At the HSE06 on r²SCAN geometries level, an O atom (bonded to 1 Ga and 2 Zn; 3.46 Å from the defect) at interstitial H (charge +1; as a hydroxyl; nearest metals Ga at 2.4 Å, Ga at 2.6 Å, Zn at 2.6 Å, Zn at 2.9 Å and Ga at 3.0 Å) in low-density amorphous InGaZnO4 (5.53 g/cm³) (remark: such values missed their lab check; a learned potential made the glass) shows a quadrupole coupling C_Q of ¹⁷O of 3.52 MHz.

According to LAK on r²SCAN geometries, an O atom (bonded to 2 In and 1 Ga at 1.84 to 2.18 Å) in a-In–Ga–Zn–O with cation ratio In:Ga:Zn = 2:1:1 (pristine, quenched model 6) (remark: such values missed their lab check; a learned potential made the glass) has a quadrupole coupling C_Q of ¹⁷O of 5.03 MHz.